First-principles data

Within r²SCAN on HSE06 geometries, a rhodium atom occupying an aluminum lattice site (RhAl) in corundum (alumina) (charge +1, spin 1/2, about C1 symmetry, nucleus: O with 3 Al at 1.89 to 2.05 Å and 1 Rh at 1.97 Å, 1.97 Å from the atom with the most spin) (remark: in a test radical the isotropic part was over 25% off the all-electron value) is found to have a ¹⁷O isotropic hyperfine coupling constant of -4.02 MHz and an anisotropic ¹⁷O hyperfine coupling constant b (A∥ = a + 2b) of -6.09 MHz.

The titanium-oxygen pair (Ti_Hf–O_i) in ferroelectric orthorhombic hafnium oxide (charge +1, spin 1/2, about C1 symmetry, nucleus: O with 3 Hf at 2.06 to 2.14 Å, 2.59 Å from the atom with the most spin) was studied in HSE (remark: this charge is never the stable one; the electron may be partly the host's own), where its ¹⁷O isotropic hyperfine coupling constant equals -5.28 MHz, its anisotropic ¹⁷O hyperfine coupling constant b (A∥ = a + 2b) equals -3.69 MHz, its electric quadrupole interaction constant eQV_zz/h of O-17 equals 2.31 MHz, its asymmetry of the EFG tensor equals 0.20, its local spin population from Voronoi analysis equals 0.020 electrons and its s-orbital spin population in the atom's PAW sphere equals 0.001 electrons.